Calculations on Ba5Au2O8 (barium gold oxide) (I4/mmm, no. 139) with DFT (r2SCAN) yield a constant-volume specific heat capacity at 298 K of 0.268 J g⁻¹ K⁻¹. Calculations on AlPS4 (P-42c) with r²SCAN+rVV10 yield a constant-volume specific heat capacity at 298 K of 0.659 J g⁻¹ K⁻¹.